{"compound": "interstitial hydrogen in amorphous Ga2O3", "system": "q = -1, O–H group with O–Ga = 1.88, 2.08 Å and H···O = 2.3 Å to the next O", "method": "DFT-r2SCAN", "remark": "a learned potential made the glass; this method's wavenumbers just missed their lab check", "harmonic vibrational frequency of the O-H stretch [1/cm]": 3708, "O–H bond distance [Å]": 0.968, "net atomic charge of H from Bader analysis [e]": 0.59}
{"compound": "the gas-phase dissociative electron attachment e⁻ + LaCp2 → LaCp⁻ + Cp", "method": "B2GP-PLYP-D3(BJ)//ωB97X-D3(BJ)", "remark": "not checked against measurements; spin-contaminated", "thermochemical reaction threshold ΔE(0 K) [eV]": 3.89}
{"compound": "BCl3 on amorphous SiO2 with 4.1 OH/nm²", "system": "intact molecule, surface coverage 0.69 nm^-2", "method": "RPA+rSE@PBEsol//r2SCAN+rVV10", "remark": "not checked against measurements; one small patch, and a learned potential made the glass; the surface is metastable, as it has a lower form", "ΔE_ads (negative means binding) [eV]": -0.71}
{"compound": "formation of NiH(SiHCl2)(CO)3 from Ni(CO)3 and SiH2Cl2 by gas-phase oxidative addition", "method": "collision-limit rate theory on PBE0-D3(BJ)//ωB97X-D3(BJ)", "remark": "the same calculation in ωB97M-V missed its lab check on rates; no saddle was found, and the real rate may be far lower; may be far slower at low pressure; the bond is only partly broken in the product", "upper bound on log10(k∞/cm³ molecule⁻¹ s⁻¹) at 100 °C": -10.7, "upper bound on log10(k∞/cm³ molecule⁻¹ s⁻¹) at 200 °C": -11.4, "upper bound on log10(k∞/cm³ molecule⁻¹ s⁻¹) at 300 °C": -11.8, "upper bound on log10(k∞/cm³ molecule⁻¹ s⁻¹) at 400 °C": -12.1}
{"compound": "the gas-phase ion-pair formation e⁻ + SeO2F → SeO2⁺ + F⁻ + e⁻", "method": "ωB97M-V//ωB97X-D3(BJ)", "remark": "not checked against measurements", "thermochemical reaction threshold ΔE(0 K) [eV]": 10.04}
{"compound": "gas-phase reaction Si(tBu)(NMe2)3 → SiH(NMe2)3 + Me2C=CH2", "method": "ωB97M-V//PBE0-D3(BJ)", "remark": "not checked against measurements", "enthalpy of activation at 298 K (one step) [kJ mol⁻¹]": 359.0, "ΔG‡ (298 K, 1 bar), one step [kJ mol⁻¹]": 363, "ΔG‡ (500 K, 1 bar), one step [kJ mol⁻¹]": 367, "ΔG‡ (700 K, 1 bar), one step [kJ mol⁻¹]": 370}
{"compound": "In-Ga-O in the amorphous phase (In:Ga at. ratio 1:5)", "system": "O atom (bonded to 1 In and 3 Ga; 2.67 Å from the defect) at an O vacancy holding one H (charge -1; as H on metal; the missing O was bonded to 3 Ga; nearest metals Ga at 1.6 Å, In at 1.8 Å, Ga at 2.1 Å, Ga at 3.1 Å and Ga at 3.4 Å)", "method": "DFT-r2SCAN", "remark": "such values missed their lab check; a learned potential made the glass; metals trap two of the electrons, and in HSE06 such forms are almost never as stable as charge +1", "NQCC C_Q for ¹⁷O [MHz]": 2.22, "electric-field-gradient (EFG) asymmetry η": 0.64}
{"compound": "cyclo[CH2CH2CH2CH2CH2CH2]* on Ru(10-15)", "method": "optB88-vdW//rev-vdW-DF2", "remark": "the same calculation in rev-vdW-DF2 missed its lab check", "binding energy to the surface (negative if bound) [eV]": -0.89, "ΔEf [CH4(g)/H2(g) reference] [eV]": 2.94}
{"compound": "one Co atom on suspended single-layer 1T-SnS2 with a closest-spaced pair of V_S, one per face", "system": "at the site where it adsorbs", "method": "r2SCAN+rVV10", "atoms-in-molecules (AIM) charge on Co [e]": 0.19, "Hirshfeld atomic spin moment, Co [μ_B]": 0.93, "total spin magnetic moment [μ_B]": 1, "nearest-neighbor Co–S distance [Å]": 2.25, "nearest-neighbor Co–Sn distance [Å]": 2.43}
{"compound": "polycrystalline bcc Mo interconnect line with no liner", "system": "trench AR 2, 295 K, non-specular walls, grains one line-width long", "method": "r2SCAN + a Boltzmann-Landauer line model", "remark": "not checked against measurements; some of the line model's inputs missed their lab checks; the grain boundaries' resistance may not be converged", "resistivity added by grain-boundary scattering (10 nm wide trench) [μΩ cm]": 9.31, "resistivity added by grain-boundary scattering (20 nm wide trench) [μΩ cm]": 4.66}
{"compound": "the gas-phase reaction ZrI4 → ZrI3 + I", "method": "CCSD(T)//PBE0-D3(BJ)", "remark": "not checked against measurements", "DH_298 (bond dissociation enthalpy) [kJ mol⁻¹]": 330.3}
{"compound": "one Zn atom on free-standing monolayer 1H-TaS2 with one Ta vacancy", "system": "where it lands, in a periodic sheet of 47 atoms", "method": "rev-vdW-DF2", "work function of the atom-bearing side [eV]": 5.83}